DFT results

According to PBEsol, ordered AlSb0.5As0.5 (space group P-4m2) has a calculated minimum direct energy gap of 0.619 eV.